{"formula": "Al3 B2 Ga3 P8", "sg": "#160", "case": "As dopant on a P site (site 1 of 8), 1 in 24", "xc": "DFT (r2SCAN)", "ΔE_sub [eV]": 0.05}
{"formula": "RhPtNi2", "sg": "I-4m2", "xc": "MACE-MPA-0 (machine-learned potential)", "lowest optical phonon frequency at Γ (imaginary shown as negative) [cm-1]": 141.4}
{"formula": "Cd3 Hg2 S2 Se3", "sg": "#8", "xc": "DFT (PBEsol)", "mean atomic volume [Å^3/atom]": 27.1}
{"formula": "YNi2Ge (yttrium nickel germanide)", "case": "(10-10) slab, about 10 Å thick (on the ordered crystal's own axes)", "xc": "DFT-LDA", "DOS within ~0.2 eV of E_F [states/eV per atom]": 0.671}
{"formula": "V3PtN (vanadium platinum nitride)", "sg": "#12", "xc": "DFT (PBEsol)", "elastic Debye temperature θ_D [K]": 494.5}
{"formula": "Ru4FeGa5 intermetallic", "sg": "#123", "case": "(110) face, 8.4 Å film", "xc": "HSE03", "calculated bandgap energy [eV]": 0.00}
{"formula": "B2 In1 N1 Sb2", "sg": "#8", "xc": "DFT (r2SCAN)", "mean atomic volume [Å^3/atom]": 17.6}
{"formula": "Br2 Cl4 Cs1 Nb1 Rb1", "sg": "#119", "xc": "vdW-DF-cx", "polycrystalline shear wave velocity [km/s]": 1.663, "elastic Debye temperature θ_D [K]": 179.5}